{"formula": "α-quartz SiO2", "sg": "P3221", "case": "Os on Si's site, charge +2, spin 1, about C2 symmetry, nucleus: Si with 4 O at 1.58 to 1.74 Å, 3.25 Å from the atom with the most spin, mean of 2 alike", "xc": "HSE06", "remark": "the ground state is unsure", "Voronoi atomic spin population ρ [electrons]": 0.006, "local s-channel spin population (PAW-sphere projection) [electrons]": 0.001, "Np↑ − Np↓ in the atom's PAW sphere [electrons]": 0.002, "d contribution to the site's PAW-sphere spin magnetisation [electrons]": 0.002}
{"formula": "CH2CN adsorbed on Al/Ru-terminated RuAl(110)", "xc": "rev-vdW-DF2", "minimum adsorbate–surface C–Ru distance [Å]": 2.09, "minimum adsorbate–surface N–Al distance [Å]": 1.87, "minimum adsorbate–surface N–Ru distance [Å]": 2.10, "internal C-H bond length of the adsorbate [Å]": 1.09, "C–C bond length in the adsorbate [Å]": 1.42, "internal C-N bond length of the adsorbate [Å]": 1.32}
{"formula": "a-InGaZnO (In:Ga:Zn = 5:1:6) with one O atom replaced by Cl", "case": "threefold O site in the pristine host, with Ga at 1.82 Å and In at 2.13 and 2.19 Å", "xc": "DD-PBE0", "remark": "a learned potential made the glass; not checked against measurements; one site in one model; the ion has left its site, so it's more like an interstitial near a neutral vacancy; includes a lasting rearrangement of the glass", "(1+/1−) defect level below the bottom of the conduction band [eV]": -0.91}
{"formula": "sapphire (Al₂O₃)", "case": "Ge_Al–Cl_O complex, charge +1, spin 1/2, about C1 symmetry, nucleus: Ge with 5 O at 1.83 to 2.21 Å and 1 Cl at 2.38 Å, part of the defect and with the most spin", "xc": "r2SCAN on HSE06 geometries", "remark": "this charge is never the stable one; the isotropic part lacks core polarization", "⁷³Ge isotropic HF parameter a [MHz]": -1472, "uniaxial part (A∥ − A_iso)/2 of the Ge-73 hyperfine tensor [MHz]": -2.19}
{"formula": "Zr₂Al₂O₇ with an amorphous structure", "case": "one Ar atom, at one cell's bottleneck, in a ring of 4 Al, 1 Zr and 5 O atoms, centred 2.17 Å from the nearest atom of the undisturbed glass, closest contact Ar to O 2.39 Å", "xc": "rev-vdW-DF2 on r2SCAN+rVV10 geometries", "remark": "not checked against measurements; a learned potential made the glass; bonds of the glass change; a lower path may be missing", "Ea for permeation (highest transition state on the easiest route through the glass vs. the free gas) [eV]": 5.31, "percolation barrier for diffusion through the glass, measured from the deepest site [eV]": 4.07}
{"formula": "polar orthorhombic (Pca21) Hf0.5Zr0.5O2 with Sr on 3.12% of the cation sites and compensating vacancies on 1.56% of the O sites", "case": "(111) film at -2% biaxial strain, one quasi-random Zr16Hf15SrO63 cell, uniform polarization reversal through the tetragonal structure", "xc": "HSE06 on r2SCAN+rVV10 geometries", "remark": "the tetragonal structure is distorted", "calculated energy band gap (at the transition state) [eV]": 5.24}
{"formula": "Re diffusion along the Σ7 (21-30)[0001] symmetric tilt grain boundary in hcp Ru", "xc": "RPBE", "remark": "the same calculation in r2SCAN missed its lab check", "total activation energy for diffusion along [0001] [eV]": 2.28, "total activation energy for diffusion along [45̄10] [eV]": 3.33}
{"formula": "Al₂Pt", "sg": "Fm3̄m", "case": "cadmium diffusion via vacancies, substituting for Al, as a complex with a vacant Al site", "xc": "PBEsol on r2SCAN geometries", "remark": "not checked against measurements", "solute–vacancy binding enthalpy at 0 K (positive when the pair is bound) [eV]": 0.12}
{"formula": "gaseous GaMe3(NH3)", "case": "name: amminetrimethylgallium", "xc": "binary-encounter-Bethe (BEB) theory on Hartree-Fock orbitals with an ωB97M-V threshold", "remark": "this method missed its lab check", "peak total electron-impact ionisation cross-section [Å²]": 15.8}
{"formula": "β-ZrF₄(100) slab with one ZrF₄ unit added", "case": "reaction Zr(tfac)3* + F* → ZrF(tfac)3(g) (tfac = trifluoroacetylacetonate) at the added Zr atom (originally bonded to 6 F), A = 1.54 nm² per surface cell", "xc": "HSE06-D3(BJ)//r2SCAN+rVV10", "remark": "not checked against measurements; crowded by its periodic images", "ΔE_des of the etch product [eV]": 2.55}
{"formula": "N_O close to the SiO₂–Si₃N₄ interface", "case": "within a-SiO₂, 0.3 Å beyond interface 2, first shell of 2 Si", "xc": "HISS", "remark": "one site in one model; the same calculation in HSE06 missed its lab check", "effective Hubbard correlation energy U of the defect at charge 0 [eV]": 1.85}
{"formula": "wurtzite GaN", "sg": "P6₃mc", "case": "Hᵢ–Cd_Ga complex, charge 0, atom: Cd with 4 N at 2.16 to 2.36 Å, part of the defect", "xc": "PBEsol ΔSCF on r2SCAN geometries", "remark": "such values missed their lab check, which had only other elements", "ΔEB(Cd 3d) relative to Cd_Ga (q = -1) [eV]": 0.95}
{"formula": "fully OH-passivated Si(111) (one group on each first-layer atom)", "case": "band of the bend of OH bonded to Si (mixed with the motion of the slab's own bonds; Si-O stretch of OH bonded to Si; 9 modes per cell), A_cell = 1.2 nm²", "xc": "PBEsol", "remark": "not checked against measurements; an idealized termination; rough, from few k-points", "IR intensity per cell summed over both in-plane directions [km/mol]": 790}
{"formula": "V_O in a-In-Sn-Zn-O (In:Sn:Zn = 1:1:1)", "case": "average of 3 O sites with 2 In, 1 Sn and 1 Zn as nearest neighbors", "xc": "HSE06", "remark": "a learned potential made the glass; not checked against measurements", "minimum one-hop energy barrier for vacancy migration, charge +2 [eV]": 0.57}
{"formula": "ZrO₂(001) (monoclinic, clean surface)", "case": "ordered monolayer of the amine C6H7N (R-NH2 → RNH2*, R = phenyl), molecules packed at 3.73 per nm², 1 to a cell", "xc": "BEEF-vdW on rev-vdW-DF2 geometries", "remark": "not checked against measurements; the surface may rebuild to a lower form", "per-molecule reaction energy ΔEr (from the uncoated surface and gaseous reactant, ΔEr < 0 favorable) [eV]": -1.15}
{"formula": "H₃PO₄-assisted aqueous reaction of H2O with the ring cluster SiF₂NH(SiH₂NH) (a model of silicon nitride) that breaks the Si–N bond of SiF₂-NH", "case": "3 extra explicit H2O, [etchant] = 1 M, associative pathway", "xc": "ωB97M-V/SMD//B3LYP-D4", "remark": "this method missed its lab check", "ΔG of the product complex vs. separated reactants (25 °C) [kJ/mol]": -105.6}
{"formula": "the aqueous cleavage of the Ge-O bond of Ge(SiH3)3-OH (a cluster model of SiGe) by HF", "case": "3 further explicit waters, etchant at 1 mol/L, direct path with no adduct", "xc": "ωB97M-V/SMD//B3LYP-D4", "remark": "this method missed its lab check", "ΔE‡_elec(gas) contribution to ΔG‡ (25 °C) [kJ/mol]": 59.2, "continuum solvation component of the Gibbs free energy barrier at 25 °C [kJ/mol]": -39.9, "zero-point energy contribution to the Gibbs free energy of activation at 25 °C [kJ/mol]": -0.9, "thermal enthalpy contribution to ΔG‡ at 25 °C [kJ/mol]": -2.1, "entropic contribution (−TΔS‡) to the Gibbs free energy of activation at 25 °C [kJ/mol]": 54.1}
{"formula": "amorphous InGaO_x (In/Ga = 1/5)", "case": "O atom (bonded to 1 In and 2 Ga; 2.74 Å from the defect) at interstitial H (charge +1; as a hydroxyl; nearest metals Ga at 2.4 Å, In at 2.6 Å, Ga at 2.7 Å, Ga at 2.9 Å and Ga at 3.0 Å)", "xc": "HSE06 on r2SCAN geometries", "remark": "such values missed their lab check; a learned potential made the glass", "C_Q(¹⁷O) [MHz]": 5.43}
{"formula": "c-In₂O₃", "case": "Mo_In–Ga_In complex, minimum-energy configuration at every charge state", "xc": "HSE06", "remark": "its two charges lie on unlike sites or axes; not checked against measurements", "(3+/2+) defect level above the top of the valence band [eV]": 1.63}
{"formula": "the reaction SiH3Cl* → SiH2Cl* + H* on Si-terminated NbSi2(10-12) precovered with 16.3 F per nm²", "case": "1.53 nm² cell", "xc": "harmonic transition-state theory on optB88-vdW//rev-vdW-DF2", "remark": "the same calculation in rev-vdW-DF2 missed its lab check on clean surfaces' barriers; the surface itself rearranges; an adsorbed state may be short-lived; the layer rearranges into a higher form than its reference, and a lower one may exist; the layer has a lower arrangement that the search missed; the layer rearranges into a lower form than its reference; may include a further rebuilding of the surface; only an estimate, as no saddle converged; may be too fast, as any rise to the separated fragments isn't counted", "base-10 logarithm of the per-site reverse rate constant in s⁻¹ at 300 °C and unit coverages": 8.9}
{"formula": "the reaction (CH3)3CNH2* → CH3C(CH2)(CH3)NH2* + H* on Ir(111) precovered with 1.9 (MeCp) per nm²", "case": "1.61 nm² cell", "xc": "rev-vdW-DF2", "remark": "this method missed its lab check on clean surfaces' barriers", "transition-state energy relative to the adsorbed reactant [eV]": 0.88}
{"formula": "an O vacancy with added H near the interface of orthorhombic Hf0.5Zr0.5O2(100) on amorphous Al2O3", "case": "0.0 Å into the amorphous Al2O3 from interface 1", "xc": "HSE06", "remark": "one site in one model", "net spin moment, q = 0 [μ_B]": 1, "H–Zr bond length, the shortest bond of the H atom, in charge state 0 [Å]": 2.076, "IAO charge of the H atom, charge state 0 [e]": -0.27, "largest Hirshfeld atomic magnetic moment, on Zr, in charge state 0 [μ_B]": 0.55}
{"formula": "single Sn adatom supported on a MoTe₂ monolayer sheet", "xc": "transition-state theory on rev-vdW-DF2", "remark": "the same calculation in r2SCAN+rVV10 missed its lab check on barriers; relaxed in another spin state, of nearly the same energy; assumes that the spin changes freely along the path; functionals disagree on its spin; the prefactor is assumed, and may be tenfold off", "rate constant k_hop(25 °C) per path, easiest direction [s⁻¹]": 1.2e+11, "rate constant k_hop(100 °C) per path, easiest direction [s⁻¹]": 3.4e+11}
{"formula": "amorphous Al2O3 on amorphous SiO2", "case": "Al atom (bonded to 4 O at 1.68 to 1.82 Å; 2.3 Å from the defect's centre; 1.1 Å into the amorphous Al2O3 from the interface) at an O vacancy with added H (charge +3; 0.6 Å into the amorphous Al2O3 from the interface) in a stack", "xc": "PBEsol ΔSCF on HSE06 geometries", "remark": "atoms' shifts narrowly missed their lab check; one small model of the interface; includes a wider rearrangement of the stack; atoms move off their sites; the passivant doesn't stay bonded at the defect; the frozen core made Al's shifts 12% off in test molecules", "Al 2p CLS vs. mean BE inside defect-free a-Al₂O₃ [eV]": 2.21, "aluminum 2p chemical shift excluding final-state screening, referred to the average photoemission line inside the amorphous Al₂O₃ film without the defect [eV]": 2.03, "final-state contribution to the Al 2p core-level shift relative to the mean line inside defect-free amorphous Al₂O₃ [eV]": 0.18}
{"formula": "S-substituted GaSb (F-43m, 3.12% S occupancy on the Sb site, 5.5×10²⁰ cm⁻³)", "case": "periodic dopant array, charge state q = 0, cell fixed to the undoped r2SCAN+rVV10 lattice, no SOC", "xc": "LAK on r2SCAN geometries", "remark": "the same calculation in HSE06 missed its lab check; the sampled k-points may miss some valleys", "optical band gap widening (undoped host, same electron concentration, jellium background) [eV]": 0.494, "optical effective mass for the same electron doping modelled by a uniform neutralising background instead of dopants [m0]": 0.178, "unscreened plasma frequency of the undoped host with the same number of electrons in a jellium background [eV]": 2.06}
{"formula": "MgO", "sg": "Fm-3m", "case": "Bi on Mg's site, charge +3, no free-carrier scattering, 1e20 defects/cm³", "xc": "PBEsol (partly with r2SCAN force constants) + T-matrix and Boltzmann transport", "remark": "the same calculation in r2SCAN missed its lab check on dopants that give free carriers; the defect's scattering is probably a little low", "mean inverse phonon lifetime at 2 THz from defect-induced force-constant changes alone [ns⁻¹]": 0.31, "mean inverse phonon lifetime at 3 THz from defect-induced force-constant changes alone [ns⁻¹]": 1.5, "mean inverse phonon lifetime at 4 THz from defect-induced force-constant changes alone [ns⁻¹]": 3.9, "mean inverse phonon lifetime at 6 THz from defect-induced force-constant changes alone [ns⁻¹]": 24, "mean inverse phonon lifetime at 8 THz from defect-induced force-constant changes alone [ns⁻¹]": 150, "mean inverse phonon lifetime at 12 THz from defect-induced force-constant changes alone [ns⁻¹]": 250}
{"formula": "dissociation of adsorbed MoI₄ into adsorbed MoI₃ and I on Si-precovered Mo(110) (10.7 Si atoms per nm²)", "case": "lateral cell area: 1.12 nm²", "xc": "harmonic transition-state theory on RPBE//rev-vdW-DF2", "remark": "may be too fast, as any rise to the separated fragments isn't counted", "log10 of the probability of reaction per surface impingement from the gas at 300 °C": 0.0}
{"formula": "HfO₄Zr", "sg": "Pc", "case": "Y_Hf–Al_Hf complex, polar orthorhombic phase, Hf and Zr in alternate (001) planes, charge -1, spin 1/2, about C1 symmetry, nucleus: O with 1 Al at 1.99 Å, 1 Hf at 2.06 Å, 1 Zr at 2.21 Å and 1 O at 2.29 Å, 2.29 Å from the atom with the most spin", "xc": "HSE06", "remark": "this charge is never the stable one", "Np↑ − Np↓ in the atom's PAW sphere [electrons]": 0.214}
{"formula": "O dangling bond (backed by one Ge) with Cl in place of the O near the interface of GeO2 on Ge(001)", "case": "at a depth of 5.0 Å in amorphous GeO₂ from interface 2", "xc": "HSE06", "remark": "one site in one model; not checked against measurements", "ΔE of passivation with Cl₂ and O₂ molecular references at EF = E_midgap(Ge), negative = exothermic [eV]": -1.17}
{"formula": "one C atom on free-standing monolayer h-BN with a vacancy cluster of one N and its three nearest neighbours", "case": "at its landing site", "xc": "r2SCAN+rVV10", "remark": "bonds of the sheet break open", "separation from the middle plane of the host sheet [Å]": 0.00, "q_Bader(C) [e]": 1.43, "magnetic moment on C within the projector augmented-wave sphere [μ_B]": 0.49, "minimum C(guest)–N(sheet) distance [Å]": 1.31, "maximum atomic displacement in the sheet [Å]": 0.41, "net spin magnetic moment μs [μ_B]": 2}
{"formula": "short-circuited Mo(110)/Pca2_1-HfO₂(001)/Mo(110) heterostructure", "case": "8 cation planes thick, bcc Mo strained to fit the film, abrupt single-domain model, polarization counted from cubic fluorite, with 1/2 H added for each outermost cation at its top interface, polarized away from the top interface", "xc": "RPBE on r2SCAN+rVV10 geometries", "remark": "the same calculation in HSE06 missed its lab check", "electron barrier height for polarization directed away from the interface [eV]": 1.67, "electron injection barrier at the electrode to which the polarization points [eV]": 2.20, "depth of the valence-band maximum below the electrode Fermi level (P away from the interface) [eV]": 2.91, "hole Schottky barrier height with polarization pointing toward the interface [eV]": 2.38}
{"formula": "wurtzite BeO", "sg": "P6₃mc", "case": "Va_O, total magnetic moment 1 μB for q = +1 and 0 μB for q = 0", "xc": "r²SCAN", "mass-weighted lattice relaxation ΔQ between the +1 and 0 charge states [amu^½ Å]": 1.43, "largest single-atom relaxation between charge states +1 and 0 [Å]": 0.27}